monoclinic SrAuO₂ in C2/m, gap: HSE06, wavelength: 589, thickness: 500 by r2SCAN with independent particles and HSE06's gap, where absorption reaches 1 per μm (remark: by direct transitions alone, 0.26 eV above the indirect gap) -> optical absorption edge taken at α = 1 μm⁻¹ 3.34 eV